Computed values

1. ordered Mg0.75Cd0.25Te (P-43m), Re incorporated on the Mg sublattice, an ordered alloy, in the growth that favours it most, with chemical potentials relative to the elements of 0 eV for Re and -1.81 eV for Mg: r2SCAN+rVV10 with HSE06 band edges (remark: the defect may not keep this charge in a larger cell; an unsure finite-size correction; not checked against measurements) formation energy with Fermi level at valence band top (charge +4) 2.72 eV
2. cubic zinc(II) sulfide, Hf incorporated on the Zn sublattice, in the growth that favours it most, with chemical potentials relative to the elements of -1.48 eV for Hf and 0 eV for Zn: r2SCAN with HSE06 band edges (remark: not checked against measurements) formation energy with Fermi level at valence band top (charge +2) -1.90 eV, formation energy with Fermi level at valence band top (charge +1) 0.26 eV, formation energy with Fermi level at valence band top (charge 0) 3.26 eV, formation energy with Fermi level at valence band top (charge -1) 6.72 eV, formation energy with Fermi level at valence band top (charge -2) 10.38 eV, formation energy with Fermi level in mid gap 1.47 eV
3. tetragonal barium titanium oxide, C incorporated on the O sublattice, on the 2c site with 2 Ti neighbours at a mean 1.99 Å, in the growth that favours it most, with chemical potentials relative to the elements of 0 eV for C and -4.55 eV for O: r2SCAN with HSE06 band edges (remark: the perfect host is probably unstable at 0 K; an unsure finite-size correction; not checked against measurements) formation energy with Fermi level at valence band top (charge +6) -11.06 eV, formation energy with Fermi level in mid gap -1.14 eV
4. ordered InAs0.25P0.75 (P-43m), Au interstitial defect, an ordered alloy, in the growth that favours it most, with chemical potentials relative to the elements of -0.04 eV for Au: r2SCAN+rVV10 with HSE06 band edges + a hydrogenic model with r2SCAN's band mass (remark: a lower state may be missing; not checked against measurements) formation energy with Fermi level at valence band top (charge 0) 2.23 eV
5. ordered GeSe0.25S0.75 (P-1), Br incorporated on the S sublattice, an ordered alloy, on the 2i site with 3 Ge neighbours at a mean 2.44 Å, in the growth that favours it most, with chemical potentials relative to the elements of -1.08 eV for Br and -0.6 eV for S: r2SCAN+rVV10 with HSE06 band edges (remark: not checked against measurements) formation energy with Fermi level at valence band top (charge +1) 0.27 eV, formation energy with Fermi level at valence band top (charge -1) 3.06 eV, formation energy with Fermi level in mid gap 1.07 eV
6. silicon carbodiimide nitride (Si2CN4) (Aea2), Ti incorporated on the C sublattice, with chemical potentials relative to the elements of -3.99 eV for Ti and 0 eV for C: r2SCAN with HSE06 band edges (remark: the host itself is unstable; the chemical potentials are unsure; not converged with the cell's size; an unsure finite-size correction; not checked against measurements) formation energy with Fermi level at valence band top (charge -3) 17.64 eV, formation energy with Fermi level at valence band top (charge -4) 23.16 eV
7. ordered Mg0.125Zn0.875Se (F-43m), Ta interstitial defect, an ordered alloy, in the growth that favours it most, with chemical potentials relative to the elements of -0.06 eV for Ta: r2SCAN with HSE06 band edges (remark: a lower state may be missing; not checked against measurements) formation energy with Fermi level at valence band top (charge +2) 1.01 eV, formation energy with Fermi level at valence band top (charge +1) 2.98 eV, formation energy with Fermi level at valence band top (charge -1) 8.06 eV, formation energy with Fermi level in mid gap 3.51 eV
8. InAlP2 (P-4m2), Ta on Al's site, in the growth that favours it most, with chemical potentials relative to the elements of -1.85 eV for Ta and -1.29 eV for Al: r2SCAN with HSE06 band edges (remark: the defect may not keep this charge in a larger cell; not checked against measurements) formation energy with Fermi level at valence band top (charge -2) 7.88 eV
9. tetragonal magnesium difluoride, Ca incorporated on the Mg sublattice, in the growth that favours it most, with chemical potentials relative to the elements of -1.2 eV for Ca and 0 eV for Mg: r2SCAN with HSE06 band edges (remark: not checked against measurements) formation energy with Fermi level at valence band top (charge 0) 0.76 eV, formation energy with Fermi level in mid gap 0.76 eV
10. alpha-quartz GeO2 (P3121), interstitial Ni, in the growth that favours it most, with chemical potentials relative to the elements of -0.22 eV for Ni: r2SCAN with HSE06 band edges (remark: a lower state may be missing; the defect may not keep this charge in a larger cell; an unsure finite-size correction; not checked against measurements) formation energy with Fermi level at valence band top (charge +4) -4.05 eV
11. galena (lead sulphide), Sb incorporated on the S sublattice, in the growth that favours it most, with chemical potentials relative to the elements of 0 eV for Sb and -1.26 eV for S: r2SCAN+rVV10 with HSE06 band edges (remark: not checked against measurements) formation energy with Fermi level at valence band top (charge +1) 1.67 eV, formation energy with Fermi level at valence band top (charge -1) 1.11 eV, formation energy with Fermi level in mid gap 0.71 eV
12. ordered Mg0.5Zn0.5O (Pmc2_1), Au interstitial defect, an ordered alloy, in the growth that favours it most, with chemical potentials relative to the elements of 0 eV for Au: r2SCAN with HSE06 band edges (remark: a lower state may be missing; the defect may not keep this charge in a larger cell; an unsure finite-size correction; not checked against measurements) formation energy with Fermi level at valence band top (charge +3) 1.36 eV
13. α-quartz silicon dioxide (P3_221), Sc incorporated on the Si sublattice, with the pure elements as reservoirs: HSE06 (remark: a hybrid suits this metal reservoir poorly; not checked against measurements) formation energy with Fermi level at valence band top (charge +1) 1.50 eV
14. ordered GeSe0.75S0.25 (P-1), H interstitial defect, an ordered alloy, in the growth that favours it most, with chemical potentials relative to the elements of -0.71 eV for H: r2SCAN+rVV10 with HSE06 band edges (remark: a lower state may be missing; not checked against measurements) formation energy with Fermi level at valence band top (charge +1) 0.63 eV, formation energy with Fermi level at valence band top (charge -1) 2.37 eV, formation energy with Fermi level in mid gap 1.36 eV
15. HfZrO4 (P21), interstitial Fe, an ordered alloy, in the growth that favours it most, with chemical potentials relative to the elements of 0 eV for Fe: r2SCAN with HSE06 band edges (remark: a lower state may be missing; not checked against measurements) formation energy with Fermi level at valence band top (charge +4) -6.07 eV, formation energy with Fermi level at valence band top (charge +3) -4.86 eV, formation energy with Fermi level at valence band top (charge +2) -2.66 eV, formation energy with Fermi level at valence band top (charge +1) 0.42 eV, formation energy with Fermi level at valence band top (charge 0) 4.59 eV, formation energy with Fermi level at valence band top (charge -1) 8.87 eV
16. monoclinic hafnium dioxide, Br incorporated on the O sublattice, on the 4e site with 3 Hf + 1 O neighbours at a mean 2.19 Å, in the growth that favours it most, with chemical potentials relative to the elements of -1.93 eV for Br and -5.57 eV for O: r2SCAN with HSE06 band edges (remark: an unsure finite-size correction; not checked against measurements) formation energy with Fermi level at valence band top (charge +3) -2.30 eV